Simulation summary

a-InGaZnO (In:Ga:Zn = 5:1:6), O atom (neighbours Ga at 1.97 Å (which has 5 O), Zn at 2.06 Å (5 O), In at 2.11 Å (5 O), In at 2.24 Å (6 O); 2.59 Å from the defect) at an O vacancy (charge 0; the missing O was bonded to 3 In and 1 Zn; nearest metals In at 1.5 Å, Zn at 1.8 Å, In at 2.3 Å, In at 2.9 Å and Zn at 3.3 Å) / r2SCAN meta-GGA (remark: such values missed their lab check; a learned potential made the glass) / ¹⁷O quadrupolar coupling constant C_Q: -2.28 MHz / ηQ: 0.84
the reaction C2H2* → CHC* + H* on Rh(111) / r2SCAN+rVV10//rev-vdW-DF2 (remark: the same calculation in rev-vdW-DF2 missed its lab check; the slab's lower magnetic state isn't used) / activation barrier relative to the adsorbed reactant: 0.93 eV / transition-state level on the energy profile, with the gas-phase reactant as zero: -2.22 eV
Si0.5Ge0.5(100)-(2×1) with its dimer atoms each bearing one Cl, etch step (*Ge)(*Si)SiCl2 + Cl(g) → (*Si)SiCl3 + *Ge• (Cl• breaking the Si-Ge back bond, from the Si side; once the site has reacted with 1 Cl2), 1.22 nm² cell / RPBE//r2SCAN+rVV10 (remark: r2SCAN+rVV10 missed its lab check on barriers; includes the strain of a crowded layer; its electronic state is in doubt; one random arrangement of the alloy; semilocal DFT tends to lower or remove radicals' barriers; the saddle covers only a later part of the step; the saddle covers only part of the step) / activation barrier in the reverse direction: 0.65 eV
SiF3CH3* → SiF2CH3* + F* step on the Si-terminated RhSi(011) slab (MnP prototype, axes b < a < c) / optB88-vdW//rev-vdW-DF2 (remark: not checked against measurements) / reaction energy E_rxn, non-interacting separate adsorbates: -0.65 eV
solid Ti(C7H7)(C5H5) (C7H7 has SMILES C1=CC=C[CH-]C=C1), molecular crystal, space group Pnma, 4 formula units per primitive cell, hypothetical packing copied from the Zr analogue / r2SCAN-D4//rev-vdW-DF2 (remark: the same calculation in rev-vdW-DF2 missed its lab check on differences between like compounds) / static-lattice sublimation energy: 92.1 kJ/mol / subl. enthalpy (298 K): 86.1 kJ/mol / D4 dispersion contribution to the static sublimation energy: 52.1 kJ/mol
gas-phase dissociation SnH2(NMe2)2 → SnH(NMe2)2 + H / r2SCAN-D4//ωB97X-D3(BJ) (remark: not checked against measurements) / bond strength (BDE, 0 K): 2.69 eV
bare TiN(100), Cl atom (in ClMoO2; bonded to Mo, and to Ti of the surface) of the adsorbed product of the step MoO2Cl2 → MoO2Cl* + Cl*, coverage 0.86 per nm² / r2SCAN ΔSCF on r2SCAN+rVV10 geometries (remark: its lab check passed, but had no case like this; the product may have lower forms) / BE(Cl 2p3/2) relative to the Fermi edge with single-line experimental calibration: 199.52 eV
3C-silicon carbide, Si-site Rh, charge +1, no free-carrier scattering, 1e20 defects/cm³ / r2SCAN + T-matrix and Boltzmann transport (remark: this method missed its lab check on dopants that give free carriers) / avg. phonon-defect scattering rate (ΔM only, f = 2 THz): 0.58 ns⁻¹ / avg. phonon-defect scattering rate (ΔM only, f = 3 THz): 4.3 ns⁻¹ / avg. phonon-defect scattering rate (ΔM only, f = 4 THz): 26 ns⁻¹ / avg. phonon-defect scattering rate (ΔM only, f = 6 THz): 350 ns⁻¹ / avg. phonon-defect scattering rate (ΔM only, f = 8 THz): 91 ns⁻¹ / avg. phonon-defect scattering rate (ΔM only, f = 12 THz): 57 ns⁻¹
Si_3≡Si• defect near the interface of the La-doped HfO2/SiO2/Si(001) stack, 0.7 Å into the Si from interface 1, the upper (001) face of Si against SiO2, Fermi level at the VBM of Si, against H2 molecules / HSE06 hybrid DFT (remark: one site in one model; not checked against measurements) / formation energy relative to the H-passivated site (q = +1): 1.05 eV / formation energy relative to the H-passivated site (q = 0): 1.07 eV / formation energy relative to the H-passivated site (q = -1): 1.95 eV
hydrogen transfer from adsorbed CH3CHCH to the N-terminated ε-TaN(10-11) surface to form adsorbed CH3CCH / optB88-vdW//rev-vdW-DF2 (remark: the same calculation in rev-vdW-DF2 missed its lab check) / activation barrier relative to the adsorbed reactant: 0.38 eV
cubic cobalt disilicide (space group Fm-3m), freestanding 0.61 nm thick membrane with (111) surface orientation, made, 6 atomic layers, both faces Si-terminated and cut 0.77 Å above the next Co layer, with 8.2 N atoms/nm² adsorbed in an ordered layer on the top face / r2SCAN meta-GGA (remark: the adsorbed layer is unstable against desorbing as molecules) / adsorption height of N relative to the highest film atom: 0.50 Å / shortest N–Si adsorbate–substrate distance: 1.74 Å / shortest N–Co adsorbate–substrate distance: 1.91 Å
the reaction N2H4* → NH2NH* + H* on Ru(0001) precovered with 1.9 (Cp) per nm², 1.59 nm² cell / rev-vdW-DF2 (remark: this method missed its lab check on clean surfaces' barriers; the clean surface's cell may differ in width) / transition-state destabilization relative to the clean surface, both energies referenced to the gas (positive = less stable): 0.41 eV
a-InGaZnO (In:Ga:Zn = 1:4:1), O atom (bonded to 1 In and 2 Ga; to 1 In and 3 Ga without the defect; 3.29 Å from the defect) at interstitial H (charge +1; as a hydroxyl; nearest metals Ga at 2.4 Å, Ga at 2.5 Å, Ga at 2.6 Å, Ga at 2.6 Å and In at 2.7 Å) / HSE06 on r2SCAN geometries (remark: such values missed their lab check; a learned potential made the glass) / ¹⁷O quadrupolar coupling constant C_Q: 2.41 MHz
pair of neutral S and I atoms in vacuum, lowest electronic state found / scalar-relativistic r2SCAN / E(HOMO) at a distance of 0.6 Å: -3.16 eV / E(HOMO) at a distance of 0.7 Å: -3.82 eV / E(HOMO) at a distance of 0.8 Å: -3.92 eV / E(HOMO) at a distance of 0.9 Å: -3.09 eV / E(HOMO) at a distance of 1 Å: -3.40 eV / E(HOMO) at a distance of 1.1 Å: -3.49 eV
tetragonal Hf0.5Zr0.5O2 in P42/nmc with La at 6.25% and Si at 3.12% of the cation sites and O vacancies at 1.56% of the O sites for charge neutrality, stress-free, one quasi-random Zr15Hf14La2SiO63 cell / r2SCAN meta-GGA (remark: the same calculation in r2SCAN+rVV10 missed its lab check) / energy relative to the polar orthorhombic Pca2_1 phase: -16.7 meV per formula unit
unimolecular decomposition of the free TeO2Cl2 cation to O + TeOCl2⁺ / ωB97M-V//ωB97X-D3(BJ) (remark: not checked against measurements; unsure, as CCSD(T) disagrees) / 0 K dissociation energy: 1.05 eV
F_O in amorphous In-Ga-Zn-O (In:Ga:Zn = 5:1:3), mean over sites / r2SCAN meta-GGA (remark: a learned potential made the glass; not checked against measurements; some sites trap no further electrons; some of its traps are shallow in r2SCAN, and may ionise in a larger cell) / (1-/1+) CTL below the CBM: -1.14 eV
amorphous Al2O3 surface bearing 7.2 OH groups per nm², tetrakis(dimethylamido)hafnium adsorbed on a full inhibitor layer of acetylacetone (enol) (bound by Hacac + OH* → C5H7O2* + H2O; 3.6 per nm²), less one molecule per cell,, 1.11 nm² cell / optB88-vdW//r2SCAN+rVV10 (remark: not checked against measurements; one patch of a glass that a learned potential made; the slab has a lower form) / adsorption energy for molecular (undissociated) adsorption, negative if favourable: -1.07 eV
SiH3OCH(CH2N(CH3)2)(CH3) adsorbed on Si-terminated NiSi2(111) / rev-vdW-DF2 (remark: some starts fell apart, so it may be short-lived) / d(N_ads–Si_surf), shortest: 2.16 Å / longest carbon-carbon bond length in the adsorbate: 1.54 Å / maximum C-N bond length within the adsorbate: 1.50 Å / C–O bond distance in the adsorbate: 1.44 Å / O–Si bond distance in the adsorbate: 1.66 Å / maximum Si-H bond length within the adsorbate: 1.50 Å
reaction Co(tmeda)Cl2* → CoCl2* + tmeda* on Al/Co-terminated CoAl(110), tmeda: tetramethylethylenediamine / RPBE//rev-vdW-DF2 (remark: may include the slab's own magnetism; only an estimate, as no saddle converged) / activation barrier relative to the adsorbed reactant: 0.87 eV / transition-state level on the energy profile, with the gas-phase reactant as zero: 0.71 eV
α-PbO2-type TiO2 with 2 Dy for Ti and 1 O vacancy in 8 formula units, lowest arrangement found, stress-free / r2SCAN+rVV10 (remark: this method missed its lab check; the α-PbO2-type cell is probably only metastable; the α-PbO2-type cell is partly reconstructed; these methods wrongly put other TiO2 phases below rutile; the α-PbO2-type cell's phonons weren't tested) / ΔE_tot w.r.t. the rutile-type phase: -125.2 meV per formula unit
a-InGaZnO (In:Ga:Zn = 2:1:1), In atom (neighbours O at 2.13, 2.20, 2.22, 2.33 and 2.34 Å; H at 1.75 Å; nearest metal Zn at 3.03 Å; 1.75 Å from the defect) at interstitial H (charge -1; as H on metal; nearest metals In at 1.8 Å, Ga at 2.6 Å, Zn at 2.7 Å, Zn at 2.7 Å and In at 2.7 Å) / HSE06 ΔSCF on r2SCAN geometries (remark: not checked against measurements; a learned potential made the glass; usually not the lowest form at this charge; includes a lasting rearrangement of the glass; without the cell's charged background, about 0.2 eV higher per unit of positive charge) / XPS chemical shift ΔEb of the In 3d level relative to its mean in the defect-free film: -0.32 eV
pair of neutral Cl and Ru atoms in vacuum, lowest electronic state found / scalar-relativistic r2SCAN / E(HOMO) at a distance of 2 Å: -4.74 eV
MgO (space group Fm-3m), Mn on Mg's site, in its lowest form at each charge / HSE06 hybrid DFT (remark: the supercell may bias an open shell's anisotropy; not checked against measurements) / strain derivative of the defect formation energy, dE_f/dε, for biaxial tension in the (001) plane, q = +2, EF at the VBM: -5 meV/% / slope of defect formation energy vs. tensile strain, uniaxial stress along [110], charge +2, Fermi level at the valence band edge: -2 meV/%